WC run on tetragonal lanthanum copper oxyselenide (LaCuOSe) [P4/nmm, No. 129], +2% strain along the [100] axis, no transverse cell relaxation finished: calculated smallest direct gap = 1.401 eV; vs measured: unstrained LaCuOSe (P4/nmm): band gap 2.8 eV (direct)
GW (G0W0@PBE) run on zinc-blende Si0.5Ge0.5 finished: calculated smallest direct gap = 2.246 eV
HSE06@PBE run on orthorhombic CsCNS [Pnma, No. 62], -1% isotropic strain within the (001) plane finished: calculated smallest direct gap = 5.399 eV
HSE06 hybrid DFT run on gallium(II) selenide (GaSe), two-dimensional crystal finished: calculated smallest direct gap = 3.169 eV
r2SCAN meta-GGA run on Ba2TiSnO6 [P4/mmm] finished: calculated smallest direct gap = 3.090 eV
HSE06@PBE run on trigonal PbZnSSe [P3m1, No. 156] (remark: doubtful: the step to a band edge, which was taken from another method's bands, may not hold here) finished: calculated smallest direct gap = 0.620 eV
PW91 run on trigonal AuSbS2 [P3m1, No. 156], under an applied pressure of 1 GPa (remark: doubtful: the gap is so narrow that the bands may be crossed or inverted) finished: calculated smallest direct gap = 0.410 eV
HSE06@PBE run on Y2CdS4 thiospinel, +1% isotropic strain within the (001) plane finished: calculated smallest direct gap = 2.119 eV